Simulation summary

When P$_{\mathrm{Te}}$ in SnGa$_{4}$Sb$_{2}$Te (space group I$\bar{4}$2m) (1 in every 4 substituted) is calculated with SG4 (remark: doubtful: it includes the strain energy of another functional's geometry), the substitution energy is 0.21 eV.

When a GaAgMgCa(110) slab (space group F$\bar{4}$3m) (4.9-Å-thick slab) is calculated with DFT-LDA, the density of states within about 0.2 eV of the Fermi level is 0.529 states/eV per atom.

When AlCuI$_{4}$ (space group I$\bar{4}$) is calculated with HSE, the lattice constant a is 6.535 Å and the lattice constant c is 11.33 Å.

When Sr$_{\mathrm{Na}}$ (site 2 of 2) in ScLiNa$_{2}$Cl$_{6}$ (space group R3) (1 in every 6 substituted) is calculated with r2SCAN+rVV10, the net spin moment of the cell is 1 μB and the largest spin moment on one atom is 0.352 μB.

When a ThAsS(101) slab (space group P4/nmm) (14.3-Å-thick slab) is calculated with r²SCAN, the surface energy is 0.90 J/m².

We ran SevenNet-l3i5 (machine-learned potential) on a ZnNaAsO$_{4}$(100) slab (space group I$\bar{4}$) (12.8-Å-thick slab) and found that its surface energy is 0.58 J/m².

We ran AM05 on Sc$_{\mathrm{Ti}}$ in Rh$_{3}$Ti (space group Pm$\bar{3}$m) (1 in every 8 substituted) and found that its density of states within about 0.4 eV of the Fermi level is 0.929 states/eV per atom.

When the (10-10) surface of Pd2Ag7 (space group P-31m) (4.3 Å film) is calculated with GAM (remark: doubtful), the density of states within about 0.2 eV of the Fermi level is 0.267 states/eV per atom.